LDA predicts that SnSi$_{2}$ (I4/mmm) (remark: doubtful: it includes the strain energy of another functional's geometry) has a total-energy difference E − E_Pm of 206.3 meV/atom.